Crystal, Space group, Functional, Result
C6H18MnN4Se3Sn, P-1, r²SCAN+rVV10, hole mass parallel to the c-axis 5.0 m_e
K2NiPd3F12, P1, r²SCAN+U, hole mass 2° off [1−1−1] 0.48 m_e; hole mass 3° off [1−11] 16 m_e; hole mass 17° off [11−1] 29 m_e
RbNbO(P2O7), P21/c, r²SCAN, mh at 7° to [100] 8.1 m_e; hole effective mass mh* at 7° from the (001) normal 26 m_e; b-axis hole effective mass 29 m_e
Ag2MnSnTe4, Pmn21, r²SCAN+rVV10, mh* along a 0.31 m_e; hole mass parallel to the c-axis 1.9 m_e; b-axis hole effective mass 2.4 m_e
Ba5Sb2O9(O2), C2/c, r²SCAN, b-axis hole effective mass 3.1 m_e; mh* along a 4.2 m_e
Na6CaO4, P63mc, r²SCAN, mh* (ab plane) 17 m_e; hole mass parallel to the c-axis 8.3 m_e
CuPaSn2S5, Cmc21, r²SCAN+rVV10, mh* along a 0.39 m_e; b-axis hole effective mass 1.1 m_e; hole mass parallel to the c-axis 1.2 m_e
LiTlPbCl6, P-31c, r²SCAN+rVV10, mh* (ab plane) 1.6 m_e; hole mass parallel to the c-axis 0.79 m_e